Task: estimate the ωB97M-V//r2SCAN+rVV10 result for the reaction O-H* + HfCl4 → O-HfCl3* + HCl at a full inhibitor layer of butylphosphonic acid (bound by BuPO3H2 + OH* → PC4H10O3* + H2O; 3.3 per nm²) on OH-terminated amorphous HfO2 (6.7 OH nm⁻²) (1.19 nm² supercell) (remark: not checked against measurements; one patch of a glass that a learned potential made; the top may be a constrained point on the way into the layer).
Answer: ETS relative to the separated reactants -0.59 eV, activation energy Ea referenced to the adsorbed state 0.98 eV and ΔETS, inhibited minus uninhibited surface, each at its best site 1.01 eV

Task: estimate the r2SCAN meta-GGA result for yttrium-doped wurtzite Al0.75Sc0.25N (16.7% of cation sites) ((0001)-oriented film at +3% biaxial strain, single Al28Sc12Y8N48 special quasirandom structure, monodomain) (remark: not checked against measurements).
Answer: e33 3.28 C m⁻², e31 -0.63 C m⁻², e15 -0.10 C m⁻² and substrate-clamped piezoelectric coefficient (e31,f) -3.14 C m⁻²

Q: What does r2SCAN-D4/SMD//B3LYP-D4 give for the aqueous oxidation of the Si-Si bond of Si(SiH3)2(OH)-SiH3 (a cluster model of silicon) by peracetic acid with HF (+3 explicit H2O, [preassociated etchant] = 1 M, stepwise oxidation) (remark: this method missed its lab check)?
A: The Gibbs free energy barrier at 25 °C (largest rise from the reactants or any preceding minimum) is 76.1 kJ/mol and the log10 k (Eyring, per bond, k in s⁻¹, 25 °C, 1 M preassociated etchant) is -0.5.

Task: estimate the RPBE//rev-vdW-DF2 result for a layer of CN adsorbed on the silicon-terminated (210) face of HfSi (indexed with b < c < a) (surface cell area 1.07 nm²) (remark: not checked against measurements; at best metastable in rev-vdW-DF2).
Answer: coverage-dependent average formation energy per adsorbate, θ = 7.5 nm⁻², relative to CH4, NH3 and H2 in the gas phase 3.03 eV

Q: What does CCSD(T)//PBE0-D3(BJ) give for the gas-phase reaction InH3 + H2O → InH2(OH) + H2 (remark: not checked against measurements)?
A: The enthalpy change of the reaction at 298 K is -29.3 kJ/mol.

Task: estimate the optB88-vdW//r2SCAN+rVV10 result for the reaction MoCl5 → MoCl4* + Cl* at a full inhibitor layer of 1-octanethiol (bound by OctSH → C8H17S* + ½ H2; 5.9 per nm²), less one molecule per cell, on bare Mo(110) surface (1.54 nm² supercell) (remark: not checked against measurements; the inhibitors move aside, over an unknown barrier; the reference layer relaxed to a lower form; the top may be a constrained point on the way into the layer).
Answer: ETS relative to the separated reactants -0.43 eV

Task: estimate the r2SCAN meta-GGA result for D019 Ni3Sn (remark: not checked against measurements).
Answer: PDOS_Ni-s(EF)/ΣPDOS(EF) 4 %, Ni p-orbital share of the PDOS at EF 3 %, Ni d-orbital share of the PDOS at EF 80 %, PDOS_Sn-s(EF)/ΣPDOS(EF) 2 % and Sn p-orbital share of the PDOS at EF 11 %

Task: estimate the HSE06 hybrid DFT result for N on O's site next to interstitial H in wurtzite ZnO (P63mc) (charge +1, spin 1/2, about Cs symmetry, nucleus: Zn with 3 O at 1.89 to 1.91 Å, 1 H at 2.17 Å and 1 N at 2.30 Å, 2.3 Å from the atom with the most spin) (remark: the isotropic part lacks core polarization).
Answer: ⁶⁷Zn isotropic hyperfine interaction A_iso -38.5 MHz and ⁶⁷Zn dipolar hyperfine coupling T (A∥ = a_iso + 2T) 6.32 MHz

Q: What does HSE06 hybrid DFT give for the As interstitial (As_i) in ceria (CeO2) (remark: a lower state may be missing; this method missed its lab check on levels)?
A: The emission bandwidth at room temperature for hole capture by a center of charge +2 is 0.61 eV.

Q: What does HSE06+rVV10 on r2SCAN+rVV10 geometries give for free-standing pristine monolayer h-BN?
A: The HOMO level (vacuum level = 0) is -6.58 eV and the lowest unoccupied molecular orbital (LUMO) energy with respect to vacuum is -1.03 eV.

Q: What does DFT (PBEsol) give for Rb2LaNb2O7 (Cmcm) (r2SCAN structure, axes c < b < a)?
A: The G/A (ballistic) across (111) is 0.187 ×10¹⁵ S/m².

Task: estimate the r2SCAN on r2SCAN+rVV10 geometries result for an O atom (bonded to H and C, and to W of the surface) of intact adsorbed MeOH on pristine W(110) (adsorption density 0.88 nm⁻²).
Answer: Bader effective charge of oxygen in the ground state -1.26 e, q_Bader(O) with the core hole (hole charge included) -1.16 e and number of electrons gained by the adsorbate on core-hole formation from Bader analysis, which overestimates the charge transfer 0.48

Task: estimate the r2SCAN+rVV10//rev-vdW-DF2 result for the reaction MoCl5* + Si* → MoCl4* + SiCl* on Si-terminated tetragonal MoSi2(112) (remark: this method puts whole depositions too far uphill; the surface itself rearranges).
Answer: ΔE_rxn (species adsorbed separately) -0.07 eV

Q: What does r2SCAN meta-GGA give for Ge (Fd-3m) ((111)[11-2] shear at a constant hydrostatic pressure of 4 GPa, other stress components relaxed, stress and strain relative to the hydrostatic state)?
A: The strain perpendicular to the slip plane at a shear strain of 21% is 0.2 %, the strain perpendicular to the slip plane at a shear strain of 24.5% is 0.1 %, the strain perpendicular to the slip plane at a shear strain of 28% is 0.0 %, the strain perpendicular to the slip plane at a shear strain of 31.5% is -0.2 % and the strain perpendicular to the slip plane at a shear strain of 35% is -0.5 %.

Task: estimate the r2SCAN meta-GGA result for an In atom (bonded to 5 O; 3.83 Å from the defect) at an O vacancy holding two H (charge +2; as one H on metal and a hydroxyl; the missing O was bonded to 4 Zn; nearest metals Zn at 2.0 Å, Zn at 2.3 Å, Zn at 2.3 Å, Zn at 2.3 Å and Zn at 3.5 Å) in non-crystalline In–Ga–Zn oxide with [In]:[Ga]:[Zn] = 1:1:4 (remark: such values missed their lab check, which had only other elements; a learned potential made the glass).
Answer: indium-115 quadrupolar coupling C_Q 139 MHz and EFG asymmetry parameter η 0.53

Task: estimate the HSE06 on r2SCAN+rVV10 geometries result for zinc blende GaN with Dy on 8.33% of the cation sites (stress-free, one quasi-random Ga44Dy4N48 cell) (remark: this method missed its lab check; 4f levels left out).
Answer: computed bandgap energy (counting any defect levels) 3.1 eV

Q: What does DFT (PBEsol) give for the band of the bend of OH bonded to two Al and Hf (the lower in wavenumber of 2 such; one mode per cell) at the reacting site after the step O-H* + HfI4 → O-HfI3* + HI on hydroxylated α-Al2O3(0001) with a bridging OH density of 15.3 nm⁻² (cell area 1.4 nm²) (remark: not checked against measurements; the product may have lower forms; rough, from few k-points)?
A: The infrared band strength per cell, summed over the two in-plane axes is 65 km/mol.

Task: estimate the transition-state theory with Eckart tunneling on PW6B95-D3(BJ)//ωB97X-D3(BJ) result for the gas-phase reaction Hf(CH3)2Cp2 + Si(O)(OSiH3)2 → Hf(OSi(OSiH3)2(cyclo[CHCHCHCHCH]))(CH3)2Cp (second reactant: a molecular model of a silanone, which is an Si=O; surface modeled: silica) (remark: not checked against measurements; overstated, as the saddle lies below the reactants).
Answer: log₁₀ of the rate coefficient in cm³ molecule⁻¹ s⁻¹ at 100 °C in the high-pressure limit -13.9, log₁₀ of the rate coefficient in cm³ molecule⁻¹ s⁻¹ at 200 °C in the high-pressure limit -14.5, log₁₀ of the rate coefficient in cm³ molecule⁻¹ s⁻¹ at 300 °C in the high-pressure limit -14.8 and log₁₀ of the rate coefficient in cm³ molecule⁻¹ s⁻¹ at 400 °C in the high-pressure limit -15.0

Q: What does HSE06 hybrid DFT give for the vacancy-N pair (Vac_O–N_O) in InGaZnO4 (P2/m) (Ga and Zn ordered in rows, charge 0, spin 1/2, on the O site with 2 Ga and 2 Zn at a mean 1.99 Å and the O site with 2 Ga and 2 Zn at a mean 2.03 Å, about C1 symmetry, nucleus: O with 2 Ga at 1.88 to 2.07 Å and 2 Zn at 2.02 to 2.04 Å, 2.07 Å from the atom with the most spin) (remark: this charge is never the stable one)?
A: The ¹⁷O principal hyperfine coupling constant (smallest in magnitude) is -51.9 MHz, the oxygen-17 hyperfine interaction tensor eigenvalue with the middle absolute value is -52.0 MHz, the ¹⁷O principal hyperfine coupling constant (largest in magnitude) is -79.5 MHz and the core spin-polarisation contribution to A_iso(¹⁷O) is 6.63 MHz.

Q: What does r2SCAN+rVV10 give for butanal adsorbed on bare Ru(0001) surface (1.01 nm² supercell)?
A: The adsorption-induced change in cell dipole moment, positive with the positive end outward is 0.43 e Å, the change in work function upon adsorption is -0.79 eV, the ΔZPE for adsorption is -0.05 eV and the adsorption entropy ΔS_ads at 250 °C and 1 bar, harmonic approximation is -193 J/(mol K).

Q: What does RPBE + defect scattering theory give for Cl on Si's site in Mo5Si3 (I4/mcm) (the 4a Si site) (remark: not checked against measurements; may not be converged with the cell's size; another form has nearly the same energy)?
A: The average residual resistivity per at.% over crystal directions, dilute limit is 15.3 μΩ cm per at.%.

Q: What does ωB97M-V//ωB97X-D3(BJ) give for the gas-phase dissociative ionization e⁻ + triaz → (CH3)2CHNN + NiPr⁺ (rearranged) + 2 e⁻ (parent molecule: the neutral radical of the 1,3-diisopropyltriazenido ligand) (remark: not checked against measurements)?
A: The 0 K thermochemical limit for the reaction is 8.07 eV.

Task: estimate the LAK on r2SCAN geometries result for an O atom (bonded to 1 In and 3 Zn; 2.98 Å from the defect) at interstitial H (charge -1; as a hydroxyl; nearest metals Zn at 2.4 Å, Zn at 2.6 Å, In at 2.7 Å, In at 2.7 Å and Zn at 2.8 Å) in amorphous In-Ga-Zn oxide (In:Ga:Zn = 2:1:3) (remark: such values missed their lab check; a learned potential made the glass; it may ionize in a larger cell; metals trap two of the electrons, and in HSE06 such forms are almost never as stable as charge +1; includes a lasting rearrangement of the glass).
Answer: ¹⁷O C_Q 2.66 MHz

Q: What does harmonic transition-state theory on rev-vdW-DF2 give for cleavage of chlorine from surface-bound Al(C2H5)Cl2, with Al(C2H5)Cl and Cl both staying adsorbed, on θ-CuAl2(001) terminated by aluminum (remark: this method missed its lab check on barriers)?
A: The log₁₀ of the forward rate constant kf (s⁻¹) at 200 °C is 10.0, the log₁₀ of the forward rate constant kf (s⁻¹) at 300 °C is 10.5, the log₁₀ of the forward rate constant kf (s⁻¹) at 400 °C is 10.9, the log₁₀(k_−1/s⁻¹), reverse step, per site with θ = 1 for each reacting adsorbate, T = 300 °C is 11.1 and the base-10 logarithm of the reactive sticking coefficient at 300 °C is 0.0.